Calculated properties

Within r²SCAN+rVV10, Pd$_{\mathrm{Au}}$ in L12 AuCu$_{3}$ (substitution level 1/8) (remark: doubtful) is found to have a substitutional energy of -0.40 eV.

C$_{\mathrm{S}}$ (site 1 of 3) in Ge1 S2 in No. 43 (substitution level 1/24) was studied in HSE06 hybrid DFT, where its substitutional energy equals 4.82 eV.